DFT results

Compound  Space group  System  Theory  Bader charge of Zn (mean over 2 atoms 1.2 Å from the defect's centre) [e]  Bader charge of O (mean over 2 atoms 2.1 Å from the defect's centre) [e]  Bader charge of O (mean over 2 atoms 2.3 Å from the defect's centre) [e]  Bader charge of O (mean over 2 atoms 2.4 Å from the defect's centre) [e]  Bader charge of O (mean over 2 atoms 3.2 Å from the defect's centre) [e]  Bader charge of In (mean over 2 atoms 3.7 Å from the defect's centre) [e]
Ga1 In1 O4 Zn1  P2/m, no. 10  In_i, Ga and Zn arranged in rows, +3 charge state, 6-fold oxygen-coordinated In site, bond lengths 2.17 to 2.23 Å  r2SCAN  1.23  -1.27  -1.26  -1.27  -1.32  1.89